{"formula": "wurtzite cadmium selenide", "case": "on the r2SCAN+rVV10 structure", "xc": "r2SCAN+rVV10 with independent particles and G0W0's gap, where absorption reaches 1 per μm", "theoretical optical gap [eV]": 1.85, "experimental value": "band gap = 1.74 eV (hexagonal)"}
{"formula": "KCl (potassium chloride)", "xc": "DFT (PBE)", "remark": "of the electrons alone, at long wavelengths", "refractive index": 1.51, "birefringence": 0.000, "experimental value": "refractive index = 1.4567 (rock-salt, single crystal, at 10018.4 nm, 288 K)"}